DFT results

Formula, Case, Method, Remark, Decimal log of the ratio of uptake rates on TiN(100) and on Si3N4 at 250 °C
bare TiN(100) compared with a-Si3N4 terminated by 4.3 NH2 and 4.3 NH groups per nm², "initial uptake of RuO4 after the inhibitor butylamine (100 Pa; a full layer wherever it stays), under 10 Pa of precursor", transition-state theory on r²SCAN+rVV10 (no better than guessing on published processes), "this method missed its lab check on sticking probabilities; first steps on ideal surfaces, not a film's selectivity; one patch of a glass that a learned potential made; the slab has a lower form; this approach missed its lab check on selectivity; uptake on Si3N4 may be too low; uptake on TiN(100) is rough", 1.0